First-principles data

trigonal SnSi$_5$C$_2$Ge$_4$ (P3m1, #156), neutral C vacancy (V$_\text{C}$) (4-fold site), 36-atom host supercell, chemical potentials taken from the elemental phases; HSE06 hybrid DFT (remark: doubtful: it includes the strain energy of another functional's geometry); defect formation enthalpy ΔH$_f$: 0.46 eV
ScGe (I41/amd), (101) surface, 7.6 Å film; HSE06 hybrid DFT (remark: doubtful: it includes the strain energy of another functional's geometry); E$_{surf}$: 1.42 J m⁻²
trigonal Nb$_3$S$_4$ (P-3m1, #164); DFT-LDA; average DOS within approximately ±0.2 eV of the Fermi level: 0.339 states/eV per atom
cubic AgAuScY (F-43m, #216), neutral Sc vacancy (V$_\text{Sc}$), 32-atom host supercell, chemical potentials taken from the elemental phases; r²SCAN+D3(BJ)-ATM; defect formation enthalpy ΔH$_f$: 1.54 eV